Simulation summary

Q: What does HSE06 hybrid DFT give for a manganese substitutional on tantalum (Mn_Ta) in LiNbO3-type lithium metatantalate (remark: this charge state isn't settled)?
A: The shortest Mn–O bond length, q = -4 is 2.06 angstrom and the displacement of Mn from the lattice site in charge state -4 is 0.01 angstrom.

Q: What does DD-RSH-CAM give for a manganese substitutional on germanium (Mn_Ge) in α-quartz germanium(IV) oxide [P3_121, trigonal]?
A: The shortest Mn–O bond length, q = +3 is 1.82 angstrom, the displacement of Mn from the lattice site in charge state +3 is 0.16 angstrom, the shortest Mn–O bond length, q = +1 is 1.65 angstrom, the displacement of Mn from the lattice site in charge state +1 is 0.04 angstrom, the shortest Mn–O bond length, q = 0 is 1.73 angstrom and the displacement of Mn from the lattice site in charge state 0 is 0.09 angstrom.